First-principles data

r2SCAN+rVV10 run on bare Ir(111), surface Ir atom (bonded to 9 Ir, and to Si of the adsorbate; 0.1 Å above the adsorbate-free surface's top heavy atom) beside reacted SiHCl3 (split into Cl2Si (on Ir), H (on Ir) and Cl (on Ir)), coverage 0.98 per nm² (remark: other products may be lower) finished: shortest bond length Ir-Ir = 2.66 Å, longest bond length Ir-Ir = 2.84 Å, bond length Ir-Si (to the adsorbate) = 2.27 Å